With r2SCAN+rVV10, we obtain for RbPaOS2 (space group P21/m) a ΔE_hull of 56 meV atom⁻¹, a cohesive energy (E_coh) of 5.64 eV atom⁻¹, a mass per unit volume of 4.86 g cm⁻³ and a SOC-corrected formation energy of -2.314 eV atom⁻¹. Calculations on sodium trihydroxozincate (NaZn(OH)3) (space group P42bc, no. 106) with DFT (r2SCAN) yield an effective mass of electrons in the (001) plane of 0.45 m₀ and an electron effective mass m_e* along the c direction of 0.46 m₀. With r2SCAN+U, we obtain for Ag3Cr(PO4)2 (space group C2/m) a maximum sphere-projected spin moment of 2.44 Bohr magnetons. With r2SCAN+rVV10 shifted to the HSE06 gap, we obtain for FrAu3S2 (space group P-3m1, no. 164) a n_⊥c (λ = 589 nm) of 2.69 and a c-axis refractive index at 589 nm of 2.39. Calculations on Ba2Pt4BiSb3 (space group P-4m2, no. 115) with r2SCAN+rVV10 yield a bulk resistivity times mean free path along the axis where the product is largest of 61.4 ×10⁻¹⁶ Ω m². Calculations on BiZnO2Cl (space group P21/m, no. 11) with hybrid DFT (HSE06) yield a calculated VBM–CBM gap of 4.62 eV. Calculations on Mg4Cu3Ag (space group P4/mmm) with DFT (r2SCAN) yield a CIE 1976 lightness of 92, an a* coordinate in CIELAB color space of -4, a CIELAB b* of -1 and a C* value in CIELAB color space of 4. Calculations on KCoFe2Cl8 (space group P1, no. 1) with hybrid DFT (HSE06) yield a calculated E_g (direct) of 1.33 eV.